{"formula": "clean Si(111)-2×2 with adatoms", "case": "band of the Si-P stretch of PH2 bonded to Si (mixed with the motion of the slab's own bonds; one mode per cell) at the reacting site after the step PH3(g) → PH2* + H* (at an adatom and the nearest rest atom (bare Si and bare Si)), 1.5 nm² cell", "xc": "r2SCAN+rVV10", "remark": "the product may have lower forms", "wave number (harmonic) [cm-1]": 461, "harmonic frequency with H replaced by D [cm-1]": 448}
{"formula": "HfO2", "sg": "Pca21", "case": "Al on Hf's site next to interstitial H, charge -2, C1 symmetry, local vibrational mode: the highest of 3", "xc": "HSE06 at r2SCAN's lattice", "vibrational wavenumber in the harmonic approximation using a cell with 96 sites and a single k point [cm-1]": 1530}
{"formula": "(0001) face of beta-Si₃N₄ carrying 6.0 NH₂ sites and 6.0 NH sites per nm²", "case": "band of the bend of NH bonded to two Si (the highest in wavenumber of 3 such; one mode per cell) at the reacting site after the step N-H* + SiMe2(NMe2)2 → N-SiMe2(NMe2)* + HNMe2, 1.5 nm² cell", "xc": "rev-vdW-DF2", "remark": "such values missed their lab check in r2SCAN+rVV10; the product may have lower forms", "wave number (harmonic) [cm-1]": 1229}
{"formula": "α-cristobalite SiO2(101) with 4.9 single silanols per nm²", "case": "band of the scissor of SiH2 bonded to two O (one mode per cell) at the reacting site after the step O-SiH2I* + H2O → O-SiH2(OH)* + HI (earlier: SiH2I2 binds at O-H and loses I as HI), 1.6 nm² cell", "xc": "rev-vdW-DF2", "remark": "such values missed their lab check in r2SCAN+rVV10; the product may have lower forms", "wave number (harmonic) [cm-1]": 946}
{"formula": "Ge(100)-(2×1), with one OH and one H on each dimer, and every OH on the same side of the row", "case": "gain peak (mostly the O-H stretch of OH bonded to Ge and Hf) in the infrared difference spectrum (after less before, reacting groups only, field normal to the surface, 20 cm-1 line width) of the step O-H* + HfCl4 → O-HfCl3* + HCl, 1.3 nm² cell", "xc": "r2SCAN+rVV10", "remark": "the product may have lower forms", "wave number (harmonic) [cm-1]": 3634}
{"formula": "α-Al₂O₃", "case": "Hᵢ-V_O associate, charge +1, C2 symmetry, local vibrational mode: the 2nd highest of 3", "xc": "HSE06 at r2SCAN's lattice", "remark": "the H fills the vacancy", "wave number within the harmonic approximation [cm-1]": 1136}